compound	space group	case	theory	remark	result
GaAs	-	Cl_i, charge state +1	HSE06 (partly with r²SCAN force constants) + T-matrix	not checked against measurements; the defect's scattering is probably a little low; a charged defect's resonance can depend on the cell's size; from a small supercell, whose images affect the defect strongly; rough, as an atom is too loosely held to be harmonic	minimum resonant phonon-scattering frequency, sharp or broad, from the phase shifts δ(ω) 1.3 THz
the reaction Rh(acac)(cod)* → Rh(cyclo[CH2CH2CHCHCH2CHCHCH])(acac)* + H* on Rh(111) precovered with 23.5 B per nm²	-	1.57 nm² cell, acac: acetylacetonate, cod: 1,5-cyclooctadiene	rev-vdW-DF2	this method missed its lab check on clean surfaces' barriers; the layer has a lower arrangement that the search missed; the surface itself rearranges; the search may have missed a lower arrangement of the layer	transition-state energy referenced to the vapour-phase reactant -0.84 eV
HfSiO4	I41/amd	N on O's site next to Si on Hf's site, charge 0, spin 1/2, about Cs symmetry, nucleus: N with 2 Si at 1.78 to 1.93 Å and 1 Hf at 2.41 Å, part of the defect and with the most spin	HSE06	-	a_iso(¹⁴N) 33.0 MHz; ¹⁴N anisotropic hyperfine constant b (A∥ = a + 2b) 40.5 MHz; ¹⁴N nuclear quadrupole coupling constant 4.85 MHz; EFG asymmetry parameter η 0.79; integrated spin magnetization in the atom's Voronoi volume 0.895 electrons; s-orbital spin population in the atom's PAW sphere 0.023 electrons
amorphous ternary oxide containing gallium and zinc in a mole ratio of 2 to 1	-	Ga atom (bonded to 5 O; to 4 O without the defect; 2.43 Å from the defect) at interstitial H (charge -1; as a hydroxyl; nearest metals Ga at 2.4 Å, Zn at 2.7 Å, Ga at 2.8 Å, Ga at 3.0 Å and Ga at 3.0 Å)	LAK on r²SCAN geometries	such values missed their lab check; a learned potential made the glass; metals trap two of the electrons	⁷¹Ga quadrupole coupling C_Q (eQV_zz/h) 15.4 MHz
Ga dangling bond back-bonded to three N atoms near the interface of SiO2 on the polar faces of GaN	-	0.7 Å into the GaN from interface 1, the Ga face, (0001), of GaN against SiO2, total charge 0, reaction: Ga• + HF → Ga-F + H	RPBE	one path at one site in one model; may include a change elsewhere in the stack; not checked against measurements	reaction energy from isolated reactants to isolated products 1.09 eV
amorphous In2O3 (a-In2O3)	-	In atom (bonded to 5 O; to 6 O without the defect; 2.45 Å from the defect) at an O vacancy holding two H (charge 0; as two H on metals; the missing O was bonded to 4 In; nearest metals In at 2.0 Å, In at 2.2 Å, In at 2.3 Å, In at 2.4 Å and In at 3.3 Å)	HSE06 on r²SCAN geometries	such values missed their lab check, which had only other elements; a learned potential made the glass	C_Q(¹¹⁵In) 115 MHz
hydroxylated monoclinic HfO2(-111), with 2.3 terminal OH and 2.3 bridging OH per nm²	-	band of the antisymmetric Mo-Cl stretch of Cl bonded to Hf and Mo (one mode per cell) at the reacting site after the step O-H* + MoOCl4 → O-MoOCl3* + HCl, 1.3 nm² cell	r²SCAN+rVV10	not checked against measurements; other bonds also changed, which the equation doesn't show; the product may have lower forms; less sure, as it couples to atoms that were held	IR intensity per cell with the field normal to the surface 1.2 km/mol
RuSi	Pm-3m	Ni migration by the vacancy mechanism, on Ru's site, paired with a vacancy of Ru	RPBE on r²SCAN geometries	not checked against measurements	solute–vacancy binding energy (positive = attractive) 0.24 eV
BN	F-43m, cubic	B_N, charge +3, spin 1/2, about C1 symmetry, nucleus: B with 3 N at 1.52 to 1.57 Å and 1 B at 1.74 Å, 1.74 Å from the atom with the most spin	r²SCAN on HSE06 geometries	this charge is never the stable one; in a test radical the isotropic part was over 25% off the all-electron value	isotropic ¹¹B hyperfine coupling constant 56.2 MHz; b(¹¹B) (A∥ = a + 2b) 18.3 MHz
sapphire (Al2O3)	-	Ta_i, energetically preferred configuration in each charge state	DD-r²SCAN	the same atoms are lower as another defect; a doubtful state; the supercell may bias an open shell's anisotropy; not checked against measurements	sensitivity of the defect formation energy to biaxial tensile strain in the (001) plane, charge state +4, electron chemical potential at the VBM -212 meV/%; dE_f/dε (uniaxial stress ∥ [100], tensile ε > 0, q = +4, EF = E_VBM) -75 meV/%
zinc-blende InP	F-43m	O on P's site next to O on P's site, charge 0, C2v symmetry, atom: the other of the defect's two O, with 3 In as neighbours	r2SCAN	-	on-site IFC along the stiffest principal axis (rest of the lattice fixed) 8.70 eV/Å²; on-site force constant along the intermediate principal axis (all other atoms fixed) 7.32 eV/Å²; smallest eigenvalue of the on-site force-constant matrix with all other atoms held fixed 2.00 eV/Å²
breaking of the Si-O bond in a cluster model of SiO2, Si(OH)2F-OSi(OH)3, on reaction with H3PO4 in the aqueous phase	-	associative pathway, 4 additional explicit waters, etchant concentration 1 mol/L	r²SCAN-D4/SMD//B3LYP-D4	this method missed its lab check	Gibbs free energy barrier at 25 °C (largest rise from the reactants or any preceding minimum) 53.1 kJ mol⁻¹; log10 of the per-bond transition state theory rate in s⁻¹ at 25 °C in 1 M etchant 3.5
individual In adatom on a bare (100)-oriented cubic TaN substrate with structural distortion	-	-	RPBE	the same calculation in r2SCAN+rVV10 missed its lab check on barriers; a soft, vacancy-free slab, unlike the real crystal	hopping diffusion barrier E_hop along the lowest-barrier direction 0.259 eV; Ea for hopping along the second-fastest diffusion direction 0.347 eV
ordered Mg0.75Cd0.25Te	P-43m, cubic	Ti_Mg, ordered phase of the alloy	HSE06	this method missed its lab check	minimum stable charge state 0.00 e
otherwise hydrogen-terminated Ge(110) surface	-	reaction AsH2* + H* → AsH* + H2(g) (elimination from an adsorbed fragment; the group's H leaves with the other site's H) at two bonded surface atoms (Ge-AsH2 and Ge-H), 1.36 nm² surface cell	HSE06-D3(BJ)//r²SCAN+rVV10	not checked against measurements; the path's product lies well above the lowest	reverse barrier height with respect to the products in their adsorbed state 0.11 eV
ScAl	Pm-3m, cubic	Cu_Al	r2SCAN	-	Cu Bader charge -1.26 e; local magnetic moment on Cu 0 μ_B; V_rel -2.6 Å3; nearest Cu–Sc separation 2.82 Å; nearest Cu–Al separation 3.31 Å
Mg and Ti co-doped wurtzite GaN (16.7% and 16.7% of cation sites, respectively)	-	(0001) film biaxially strained by 0%, one Ga32Mg8Ti8N48 SQS, P reversal in 48 f.u., lowest path found, path unconstrained	r²SCAN+rVV10	-	volume per cation site at the transition state 23.63 Å3; axial ratio c/a of the saddle-point configuration 1.621; theoretical band-gap energy (at the transition state) 1.79 eV
monoclinic As2Se3	P21/c, monoclinic	Co_i	r²SCAN+rVV10 with HSE06 band edges	a lower state may be missing; a further charge may be stable	most positive stable charge 2 e
bare Co(0001)	-	N atom (bonded to C and N, and to Co of the surface) of intact adsorbed 1,2,4-triazole, coverage 1.19 per nm²	r²SCAN+rVV10	-	length of the N–C bond 1.33 Å; N–N bond length 1.35 Å; d(N–Co_surf) 2.01 Å; height relative to the topmost heavy atom of the surface before adsorption 2.2 Å
Ir(cyclo[CCHCHCHCH])(CO)2 adsorbed on Ir(100)	-	-	rev-vdW-DF2	an adsorbate's ring lies on the surface, and has nearly left its metal	q_Bader(ads) -0.30 e; ΔΦ upon adsorption (1 adsorbate per 1.86 nm²) -0.34 eV; largest harmonic frequency of the adsorbed species 3114 cm^-1
bare bixbyite Y2O3(111) surface	-	reaction Y(dmae)3* + 3 H* (on O) → Y vacancy holding 3 H + Y(dmae)3(g) (dmae = 2-dimethylaminoethoxide) at a top Y atom (originally bonded to 5 O), 1.94 nm² surface cell	HSE06-D3(BJ)//r²SCAN+rVV10	not checked against measurements; a state may be metastable	desorption energy (E_des) of the etch product 6.97 eV
gaseous WCpH	-	name: (cyclopentadienyl)hydridotungsten	G0W0@ωB97X-D3(BJ)//ωB97X-D3(BJ)	not checked against measurements	IE of occupied level 13, numbered from the top with degenerate levels merged 18.0 eV; IE of occupied level 14, numbered from the top with degenerate levels merged 18.4 eV; IE of occupied level 15, numbered from the top with degenerate levels merged 22.9 eV; IE of occupied level 16, numbered from the top with degenerate levels merged 27.3 eV
wurtzite-type ZnO with cobalt substituted on 8.33% of the cation sites	-	zero external stress, random alloy modelled by one Zn44Co4O48 SQS	r2SCAN	not checked against measurements	a-axis lattice constant 3.236 Å; unit-cell dimension along the c axis 5.212 Å
amorphous ternary oxide containing gallium and zinc in a mole ratio of 1 to 5	-	Zn atom (bonded to 4 O at 1.91 to 2.23 Å), no defects, quench #4	r2SCAN	such values missed their lab check; a learned potential made the glass	QCC C_Q for Zn-67 29.2 MHz; EFG asymmetry parameter η 0.56
Ru(0001), with a quarter layer of O in hcp hollows (2×2)	-	band of the Ru-O stretch of O bonded to three Ru and Si (one mode per cell) at the reacting site after the step SiMe3(NMe2) → SiMe3* + NMe2*, 1.0 nm² cell	rev-vdW-DF2	not checked against measurements; the product may have lower forms	IR intensity per cell with the field normal to the surface 0.0 km/mol
gaseous CuCl(PF3)	-	name: chloro(trifluorophosphine)copper	binary-encounter-Bethe (BEB) theory on G0W0 levels//ωB97X-D3(BJ)	not checked against measurements	100 eV total electron ionisation (EI) cross-section 12.3 Å²; 200 eV total electron ionisation (EI) cross-section 11.2 Å²; 500 eV total electron ionisation (EI) cross-section 7.49 Å²; 1000 eV total electron ionisation (EI) cross-section 4.83 Å²
β-Si3N4(0001) with NH2 and NH coverages of 6.0 and 6.0 nm⁻²	-	band of the symmetric C-H stretch of CH3 bonded to N (mixed with the C-H stretch of CH3 bonded to N; 2 modes per cell) at the reacting site after the step N-H* + Mo(NtBu)2(NMe2)2 → N-Mo(NtBu)2(NMe2)* + HNMe2, cell area 1.5 nm²	PBEsol	not checked against measurements; the product may have lower forms	IR intensity per cell with the field normal to the surface 44 km/mol
interstitial H near the amorphous Al2O3/β-Ga2O3(-201) interface	-	depth of 4.2 Å in amorphous Al2O3 from interface 2, 1 O neighbor(s) in charge state +1, 2 Al neighbor(s) in charge state -1	TASK	one site in one model; a metastable level in HSE06; its depth differs with its charge; the same calculation in HSE06 missed its lab check	(0/-1) charge transition level above the VBM of β-Ga2O3 2.61 eV
CHCCC on the Sc/Si-terminated ScSi(010) surface (c < a < b setting)	-	-	r²SCAN+rVV10//rev-vdW-DF2	the same calculation in rev-vdW-DF2 missed its lab check	E_form using CH4 gas and H2 gas as references 6.97 eV
amorphous ternary oxide containing gallium and zinc in a mole ratio of 1 to 2	-	Zn atom (bonded to 5 O; 3.45 Å from the defect) at an O vacancy (charge +2; the missing O was bonded to 1 Ga and 2 Zn; nearest metals Zn at 1.8 Å, Ga at 1.9 Å, Zn at 2.2 Å, Ga at 3.1 Å and Zn at 3.4 Å)	LAK on r²SCAN geometries	such values missed their lab check; a learned potential made the glass; includes a lasting rearrangement of the glass	QCC C_Q for Zn-67 20.6 MHz
a-InGaZnO (In:Ga:Zn = 5:1:3)	-	In atom (bonded to 6 O; 3.84 Å from the defect) at an O vacancy with one H 3.8 Å away (charge -1; as H on metal; the missing O was bonded to 1 Ga and 2 Zn; the metals nearest to the vacant site are In at 1.6 Å, In at 1.8 Å, Zn at 1.9 Å, Zn at 3.5 Å and In at 3.6 Å)	HSE06 on r²SCAN geometries	such values missed their lab check, which had only other elements; a learned potential made the glass; it may ionize in a larger cell; metals trap two of the electrons, and in HSE06 such forms are almost never as stable as charge +1	C_Q(¹¹⁵In) -215 MHz
AlN	-	B_Al–Ge_Al pair, charge 0, spin 1/2, about C1 symmetry, nucleus: Ge with 4 N at 1.95 to 2.08 Å, part of the defect and with the most spin	HSE06	this charge is never the stable one	⁷³Ge quadrupolar coupling constant 26.9 MHz; EFG asymmetry parameter η 0.10; integrated spin magnetization in the atom's Voronoi volume 0.292 electrons; s-orbital spin population in the atom's PAW sphere 0.152 electrons; PAW-sphere p spin population of the atom 0.049 electrons; Nd↑ − Nd↓ in the atom's PAW sphere 0.011 electrons